## P-doped Ir(111)/bcc Ta(110) coincidence interface, 1 solute per 0.77 nm², 6:5 surface unit cell match, twist angle 19.5°, Ta strain 0.8% and -1.3%
DFT-PBEsol results
remark: not checked against measurements; an idealized interface, with no sites tried inside the Ta
ΔE_seg for the most stable segregation site, bulk Ir substitutional reference (negative = attractive): -1.30 eV

## Ag in fcc Ir at the Σ = 11 symmetric tilt boundary, GB plane (113), rotation axis [1-10], solute coverage of one atom per 0.86 nm²
DFT-r2SCAN results
remark: this method missed its lab check
ΔE_seg for the most stable segregation site, bulk Ir substitutional reference (negative = attractive): -0.44 eV

## Ti at the coincidence interface of Ir(111) with Ti-terminated TiN(111), one solute atom per 1.02 nm², matched at 16:13 surface cells, rotated by 13.9°, TiN strained by 0.8% and 0.8%
DFT-r2SCAN results
remark: not checked against measurements; an idealized interface, with no sites tried inside the TiN
ΔE_seg for the most stable segregation site, bulk Ir substitutional reference (negative = attractive): 0.18 eV

## O segregant at the coincidence interface between Ir(111) and β-Si3N4(0001), most favourable interstitial site, a single solute atom per 1.60 nm², 25:3 in-plane cell ratio, misoriented by 30°, Si3N4 strained 3.2%/3.2%
DFT-r2SCAN results
remark: not checked against measurements; an idealized interface, with no sites tried inside the Si3N4
segregation energy ΔE_seg from a bulk Ir substitutional site (negative if bound): -3.10 eV

## chlorine at the coincidence interface of iridium (111) with silicon-terminated 3C-SiC(111), A = 0.77 nm² per solute, coincidence lattice of 4:3 surface meshes, azimuthal rotation 30°, SiC strained by 1.9% and 1.9%
RPBE results
remark: not checked against measurements; an idealized interface, with no sites tried inside the SiC
ΔE_seg for the most stable segregation site, bulk Ir substitutional reference (negative = attractive): -1.84 eV

## S at the coincidence interface of Ir(111) with two sheets of graphene, one solute atom per 0.83 nm², matched at 13:16 surface cells, rotated by 13.9°, graphene strained by -0.5% and -0.5%
RPBE+D4 results
remark: not checked against measurements; an idealized interface, with no sites tried inside the graphene
ΔE_seg for the most stable segregation site, bulk Ir substitutional reference (negative = attractive): -3.39 eV